crystal, system, method, remark, result
the aqueous cleavage of the Si-O bond of SiF3-OSn(OH)3 (a cluster model of a silicate of Sn) by HF, "3 further explicit waters, etchant at 1 mol/L, associative path", ωB97M-V/C-PCM//B3LYP-D4, "this method missed its lab check; the change with temperature is unreliable; the metal has fewer neighbors than in many solids, so may react far more easily than its film; the metal may hold too few waters; forms with a further bridge, which can be much lower, were left out", per-bond log10 TST rate (rate in s⁻¹) for 1 M etchant at T = 80 °C 8.4
"indium gallium oxide (amorphous, 1 In per 1 Ga)", "O atom (bonded to 3 Ga; 2.84 Å from the defect) at an O vacancy (charge 0; the missing O was bonded to 1 In and 2 Ga; nearest metals In at 1.3 Å, Ga at 1.6 Å, In at 3.5 Å, Ga at 3.5 Å and Ga at 3.5 Å)", HSE06 on r²SCAN geometries, such values missed their lab check; a learned potential made the glass; includes a lasting rearrangement of the glass, ¹⁷O NMR quadrupolar coupling parameter C_Q 5.95 MHz
In–O bond cleavage in InF2(H2O)-OIn(OH)2(H2O) (a cluster model of In2O3) by H2O2 in aqueous solution with the reagent's O–O bond left intact, "explicit solvation by 3 further H2O, 1 mol dm⁻³ etchant, mechanism in which the metal first coordinates the new ligand", B3LYP-D4/C-PCM, "this method missed its lab check; a structure keeps a stray imaginary mode; the metal has fewer neighbors than in many solids, so may react far more easily than its film; the metal may hold too few waters; ωB97M-V's barriers on metals are below measured ones; forms with a further bridge, which can be much lower, were left out", Gibbs free energy increase at 25 °C between the two points that define the ωB97M-V barrier 43.7 kJ/mol
"hydroxylated β-Ga2O3(010), with 5.8 terminal OH and 5.8 bridging OH per nm²", "reaction O-GaMe2* + OH → O-GaMe(OH)* + Me (ligand's substitution by a radical; following O-H* + GaMe3 → O-GaMe2* + CH4; the grafted Ga is bonded to one O and one OH of the surface), 1.37 nm² cell", r²SCAN+rVV10, -, formed Ga-O bond length in the final state (FS) 1.92 Å
Ge(110) with one H on every top Ge atom after H→Br exchange of 6.6 per nm², 1.36 nm² supercell, rev-vdW-DF2//r²SCAN+rVV10, r2SCAN+rVV10 missed its lab check on level shifts, ΔE_vac vs. the unmodified surface (referenced to the potential deep in the slab) 1.21 eV
interstitial H near the interface of nitrided SiO2 on Si0.75Ge0.25(110) strained to Si, "on the a-SiO2 side, 0.5 Å from interface 1, bonds: 1 N at charge +1, 1 Si at charge -1", HSE, "one site in one model; a metastable level; the H stays a proton, with its electrons on the stack's own atoms; this method missed its lab check; includes rebonding", "vertical transition level relative to the valence band maximum of Si0.75Ge0.25, q = -1 → 0 0.19 eV; lattice relaxation energy following the vertical -1 → 0 transition 0.48 eV; mass-weighted distortion ΔQ (0/-1) 7.2 amu^½ Å"
interstitial S impurity in the subsurface of Ru(10-15) (stepped), "S areal density 1.0 nm⁻², energetically preferred site in the top 2.15 Å of the solid", rev-vdW-DF2, "this method missed its lab check on pure metals; a host atom moved far off its site; metastable, as a structure with a displaced host atom lies lower", reaction energy for H2S(g) → S(absorbed) + H2(g) (negative if exothermic) 1.14 eV; energy difference ΔE with respect to S at the surface adsorption site 4.05 eV
P vacancy near the interface of coherently strained In0.5Ga0.5As on InP(001), "interface 1, 2.3 Å into InP, 4×In coordination", HSE, one site in one model; one charge is only metastable; this method missed its lab check, "Et − Ev (+1/0), In0.5Ga0.5As 0.67 eV; energy from the +1/0 defect transition level up to the In0.5Ga0.5As CBM -0.15 eV; Et − Ev (+1/0), InP 1.13 eV; energy from the +1/0 defect transition level up to the InP CBM 0.19 eV; Et − Ev (+1/-1), In0.5Ga0.5As 0.59 eV; energy from the +1/-1 defect transition level up to the In0.5Ga0.5As CBM -0.07 eV"